DFT results

Within PBEsol+SOC, intermetallic Ta2Al3Co3 (C222) (remark: doubtful: it includes the strain energy of another functional's geometry) is found to have an energy relative to the composition-weighted average of TaAl3 and TaCo3 in their I4/mmm forms of 101.9 meV/atom.